orthorhombic magnesium cadmium oxide MgCd3O4 [Amm2, orthorhombic] was studied in SCAN, where its m_h* (harmonic average over directions) equals 0.441 m0.

Within PBEsol, LiGaSe2 [I-42d] is found to have a m_h* (harmonic average over directions) of 0.431 m0, an arithmetic mean of the Voigt and Reuss shear moduli of 16.41 GPa, a Hill Young's modulus E_H of 43.23 GPa, a c11 of 54.57 GPa and a c12 of 26.73 GPa.

orthorhombic Mg2ZnHgSTe3 [Pmm2, orthorhombic] was studied in PBEsol, where its m_h* (harmonic average over directions) equals 0.505 m0, its arithmetic mean of the Voigt and Reuss shear moduli equals 15.34 GPa, its Hill Young's modulus E_H equals 41.17 GPa, its highest Gamma-point phonon wavenumber of the calculated cell equals 328.0 1/cm, its formation energy referenced to the Pmm2 phases of Mg2Hg2STe3 and Mg2Zn2STe3 equals -0.999 meV atom⁻¹ and its polycrystalline Poisson's ratio ν (Hill average) equals 0.342.

In2Ga4Se3S3 [Cm] was studied in PBE+D3(BJ), where its m_h* (harmonic average over directions) equals 0.265 m0.

Within PBE, monoclinic Y3InGa3AlN8 [Pm, monoclinic] is found to have a m_h* (harmonic average over directions) of 2.185 m0 and a formation energy referenced to the Pm phases of In4Ga3AlN8 and Y4Ga3AlN8 of 2.441 meV atom⁻¹.

Within PBE+D3(BJ)+U, cubic lithium zinc cadmium arsenide Li4Zn3CdAs4 [P-43m, cubic] is found to have a m_h* (harmonic average over directions) of 0.174 m0, an arithmetic mean of the Voigt and Reuss shear moduli of 41.97 GPa, a Hill Young's modulus E_H of 102.2 GPa, a highest Gamma-point phonon wavenumber of the calculated cell of 391.2 1/cm, a formation energy referenced to the F-43m phases of LiCdAs and LiZnAs of 7.059 meV atom⁻¹ and a polycrystalline Poisson's ratio ν (Hill average) of 0.218.

monoclinic tin platinum sulfide SnPt2S6 [C2/m, monoclinic] was studied in r2SCAN+D3(BJ) (remark: doubtful), where its m_h* (harmonic average over directions) equals 1.336 m0.

Within PBE+D3(BJ), a two-dimensional (2D) nanosheet of 2H-tin disulfide (1 ML) is found to have a m_h* (harmonic average over directions) of 0.460 m0.

trigonal scandium indium aluminum nitride Sc2InAl3N6 [P31m, trigonal] was studied in PBE, where its m_h* (harmonic average over directions) equals 3.476 m0.

monoclinic In3Ga3Se4Te2 [Cm, monoclinic] was studied in PBE+D3(BJ), where its m_h* (harmonic average over directions) equals 0.134 m0.

InGaAlAs3 [Imm2] was studied in r2SCAN+D3(BJ), where its m_h* (harmonic average over directions) equals 0.156 m0.

orthorhombic Al3P2As [Imm2, orthorhombic] was studied in PBE+D3, where its m_h* (harmonic average over directions) equals 0.320 m0.

Mg3ZnS3O [Amm2] was studied in PBEsol (remark: doubtful), where its m_h* (harmonic average over directions) equals 0.481 m0.

Within LDA, a two-dimensional (2D) nanosheet of MnP2SnSeS5 is found to have a m_h* (harmonic average over directions) of 0.825 m0 and a largest single-site spin moment (m_max) of 4.036 μ_B.

rhombohedral GeBiSbTe4 [R3m, rhombohedral] was studied in rev-vdW-DF2, where its m_h* (harmonic average over directions) equals 0.063 m0.

Within r²SCAN, trigonal gallium aluminum indium nitride Ga3Al2InN6 [P31m, trigonal] is found to have a m_h* (harmonic average over directions) of 0.529 m0, an arithmetic mean of the Voigt and Reuss shear moduli of 107.8 GPa, a Hill Young's modulus E_H of 272.1 GPa, a highest Gamma-point phonon wavenumber of the calculated cell of 748.6 1/cm, a polycrystalline Poisson's ratio ν (Hill average) of 0.263 and a theoretical Vickers hardness (H_v, empirical model) of 16.27 GPa.